First-principles data

r2SCAN meta-GGA gives GaTa (space group Cmcm) a bulk modulus of 184 GPa.